Calculated properties

crystal; symmetry; system; functional; result
WIr5Al4; P4/mmm; -; PBEsol; cell volume per atom 13.6 Å³ per atom
AlHO3Sr2; I4mm, #107; V_{Al}× defect, 35-atom host supercell; r2SCAN; "net μ_spin per cell 3 μ_B; maximum site-projected spin moment 0.657 μ_B"